Calculated properties

hexagonal IrBa (P6_3/mmc), Pt atom occupying an Ir lattice site (PtIr) (site 1 of 2), 1 of 16 replaced by DFT-HSE06 (remark: doubtful: the cell isn't fully relaxed) → substitution energy -1.70 eV